Calculated properties

Formula; Case; Method; Remark; Result
near-interface trivalent silicon (two Si back bonds, one O back bond), HfSiO4 on Si(001); 0.7 Å into the Si from interface 1, the upper (001) face of Si against HfSiO4, total charge 0, reaction: Si-H + HF → Si-F + H2; r²SCAN; "one path at one site in one model; only H's modes are counted, with one too many at the saddle; not checked against measurements"; "zero-point energy contribution to the forward reaction barrier for hydrogen (¹H) -0.116 eV; zero-point vibrational energy (ZPVE) correction to the forward barrier height, deuterium case -0.082 eV; ΔZPE‡_rev (H) -0.001 eV; ΔZPE of the reverse barrier with deuterium 0.000 eV; ΔE_ZPE (reaction, H) -0.116 eV; zero-point energy correction to the reaction energy, with deuterium -0.082 eV"
Ir(acac)3(ads) → Ir(acac)2(ads) + acac(ads) on NH-precovered Ir(111) (3.7 NH/nm²); 1.61 nm² cell, acac: acetylacetonate; rev-vdW-DF2; "the layer has a lower arrangement that the search missed; the search may have missed a lower arrangement of the layer"; zero-point vibrational energy correction to the forward reaction barrier -0.09 eV
O vacancy near the SiO2/4H-SiC interface on the polar basal-plane faces; 3.1 Å into the amorphous SiO2 from interface 1, the Si face, (0001), of 4H-SiC against SiO2, total charge 0, reaction: Si-Si + NH3 → Si-NH2 + H-Si; r²SCAN; "one path at one site in one model; the bonds that change differ from those named; an end point may not be fully relaxed; the reactants have a lower arrangement; the products have a lower arrangement; only H's modes are counted, with one too many at the saddle; not checked against measurements"; "zero-point energy contribution to the forward reaction barrier for hydrogen (¹H) -0.050 eV; zero-point vibrational energy (ZPVE) correction to the forward barrier height, deuterium case -0.035 eV; ΔZPE‡_rev (H) 0.038 eV; ΔZPE of the reverse barrier with deuterium 0.027 eV; ΔE_ZPE (reaction, H) -0.088 eV; zero-point energy correction to the reaction energy, with deuterium -0.062 eV"
O vacancy near the o-HfO2(100)/a-SiO2 interface; 0.3 Å into the orthorhombic HfO2 from interface 1, total charge 0, reaction: the O vacancy + H2 → 2 H on its cations; r²SCAN; "one path at one site in one model; the bonds that change differ from those named; only H's modes are counted; not checked against measurements"; "zero-point energy contribution to the forward reaction barrier for hydrogen (¹H) 0.013 eV; zero-point vibrational energy (ZPVE) correction to the forward barrier height, deuterium case 0.010 eV; ΔZPE‡_rev (H) -0.113 eV; ΔZPE of the reverse barrier with deuterium -0.080 eV; ΔE_ZPE (reaction, H) 0.127 eV; zero-point energy correction to the reaction energy, with deuterium 0.090 eV"
As dangling bond (back-bonded to two Ga and one Al) near the Al2O3/As-terminated GaAs(001) interface; 1.0 Å into the GaAs from interface 2, the lower As-terminated (001) face of GaAs against Al2O3, total charge 0, reaction: As-H + HF → As-F + H2; r²SCAN; "one path at one site in one model; an end point may not be fully relaxed; more than one step, with one saddle converged; the path dips below its end; a lower spin state wasn't relaxed; only H's modes are counted, with one too many at the saddle; not checked against measurements"; "zero-point energy contribution to the forward reaction barrier for hydrogen (¹H) -0.057 eV; zero-point vibrational energy (ZPVE) correction to the forward barrier height, deuterium case -0.040 eV; ΔZPE‡_rev (H) 0.005 eV; ΔZPE of the reverse barrier with deuterium 0.004 eV; ΔE_ZPE (reaction, H) -0.062 eV; zero-point energy correction to the reaction energy, with deuterium -0.044 eV"
Si-centred dangling bond with O₂Si back-bonds near the interface of SiO2 on Si(001), model #2; 0.9 Å into the amorphous SiO2 from interface 1, total charge +1, reaction: Si-H → H in one of that atom's back bonds; r²SCAN; "one path at one site in one model; the bonds that change differ from those named; only H's modes are counted; the same calculation in HSE06 missed its lab check"; "zero-point energy contribution to the forward reaction barrier for hydrogen (¹H) -0.052 eV; zero-point vibrational energy (ZPVE) correction to the forward barrier height, deuterium case -0.037 eV; ΔZPE‡_rev (H) -0.022 eV; ΔZPE of the reverse barrier with deuterium -0.015 eV; ΔE_ZPE (reaction, H) -0.030 eV; zero-point energy correction to the reaction energy, with deuterium -0.021 eV"
the reaction Rh(CH2CHCH2)3* + O* → Rh(CH2CHCH2)2(CH2CHCH)* + OH* on Rh(111); -; rev-vdW-DF2; "a lower path, on which other bonds change too, may exist; the barrier may be far too high, as the path may not begin at the reactant's lowest pose"; zero-point vibrational energy correction to the forward reaction barrier -0.04 eV
O vacancy near the interface of SiO2 on Si0.5Ge0.5(001) strained to Si; 2.0 Å into the amorphous SiO2 from interface 1, total charge 0, reaction: Si-Si + HF → Si-F + H-Si; r²SCAN; "one path at one site in one model; an end point may not be fully relaxed; more than one step, with one saddle converged; the path dips below its end; the products have a lower arrangement; only H's modes are counted; not checked against measurements"; "zero-point energy contribution to the forward reaction barrier for hydrogen (¹H) -0.159 eV; zero-point vibrational energy (ZPVE) correction to the forward barrier height, deuterium case -0.112 eV; ΔZPE‡_rev (H) -0.124 eV; ΔZPE of the reverse barrier with deuterium -0.088 eV; ΔE_ZPE (reaction, H) -0.035 eV; zero-point energy correction to the reaction energy, with deuterium -0.025 eV"
As• defect bonded to one each of Al, Ga and In near the Al2O3/In0.5Ga0.5As(001) (As-terminated) interface; 1.0 Å into the In0.5Ga0.5As from interface 2, the lower As-terminated (001) face of In0.5Ga0.5As against Al2O3, total charge 0, reaction: As-H + NH3 → As-NH2 + H2; r²SCAN; "one path at one site in one model; only H's modes are counted, with one too many at the saddle; not checked against measurements"; "zero-point energy contribution to the forward reaction barrier for hydrogen (¹H) -0.071 eV; zero-point vibrational energy (ZPVE) correction to the forward barrier height, deuterium case -0.050 eV; ΔZPE‡_rev (H) 0.076 eV; ΔZPE of the reverse barrier with deuterium 0.054 eV; ΔE_ZPE (reaction, H) -0.147 eV; zero-point energy correction to the reaction energy, with deuterium -0.104 eV"
N dangling bond with three Ga back bonds close to the interface of HfO₂ on (0001) GaN; 1.2 Å into the GaN from interface 2, the N face, (000-1), of GaN against HfO2, total charge 0, reaction: N• + H2 → N-H + H; r²SCAN; "one path at one site in one model; the released atom ends up bonded, not free; the products have a lower arrangement; only H's modes are counted; not checked against measurements"; "zero-point energy contribution to the forward reaction barrier for hydrogen (¹H) -0.084 eV; zero-point vibrational energy (ZPVE) correction to the forward barrier height, deuterium case -0.059 eV; ΔZPE‡_rev (H) -0.288 eV; ΔZPE of the reverse barrier with deuterium -0.204 eV; ΔE_ZPE (reaction, H) 0.204 eV; zero-point energy correction to the reaction energy, with deuterium 0.145 eV"
threefold-coordinated Si atom with one dangling bond and three N neighbours, near the interface between Si3N4 and the polar faces of Al0.25Ga0.75N; 1.0 Å into the amorphous Si3N4 from interface 2, the N face, (000-1), of Al0.25Ga0.75N against Si3N4, total charge 0, reaction: Si-H + NH3 → Si-NH2 + H2; r²SCAN; "one path at one site in one model; only H's modes are counted; not checked against measurements"; "zero-point energy contribution to the forward reaction barrier for hydrogen (¹H) -0.179 eV; zero-point vibrational energy (ZPVE) correction to the forward barrier height, deuterium case -0.127 eV; ΔZPE‡_rev (H) -0.028 eV; ΔZPE of the reverse barrier with deuterium -0.020 eV; ΔE_ZPE (reaction, H) -0.152 eV; zero-point energy correction to the reaction energy, with deuterium -0.107 eV"
threefold-coordinated Ga atom with one dangling bond and three N neighbours, near the interface between SiO2 and the polar faces of GaN; 0.7 Å into the GaN from interface 1, the Ga face, (0001), of GaN against SiO2, total charge 0, reaction: among the atoms of Ga-H + NH3, a step that breaks Ga-H and N-H and forms Ga-N and H-H; r²SCAN; "one path at one site in one model; a more direct path may be much lower; only H's modes are counted; not checked against measurements"; "zero-point energy contribution to the forward reaction barrier for hydrogen (¹H) -0.122 eV; zero-point vibrational energy (ZPVE) correction to the forward barrier height, deuterium case -0.086 eV; ΔZPE‡_rev (H) 0.004 eV; ΔZPE of the reverse barrier with deuterium 0.003 eV; ΔE_ZPE (reaction, H) -0.126 eV; zero-point energy correction to the reaction energy, with deuterium -0.089 eV"
a Ge dangling bond (backed by two Ge and one O) near the interface of Al2O3 on Ge(001); 0.3 Å into the Ge from interface 2, the lower (001) face of Ge against Al2O3, total charge 0, reaction: Ge-H + H2O → Ge-OH + H2; r²SCAN; "one path at one site in one model; only H's modes are counted; not checked against measurements"; "zero-point energy contribution to the forward reaction barrier for hydrogen (¹H) -0.157 eV; zero-point vibrational energy (ZPVE) correction to the forward barrier height, deuterium case -0.111 eV; ΔZPE‡_rev (H) -0.058 eV; ΔZPE of the reverse barrier with deuterium -0.041 eV; ΔE_ZPE (reaction, H) -0.099 eV; zero-point energy correction to the reaction energy, with deuterium -0.070 eV"